Calculated properties

When the gas-phase dissociative ionization e⁻ + Ga(allyl)Me2 → Ga(allyl)Me⁺ + CH3 + 2 e⁻ is calculated with r2SCAN-D4//ωB97X-D3(BJ) (remark: not checked against measurements), the minimum energy thermochemically required for the reaction at 0 K is 8.95 eV.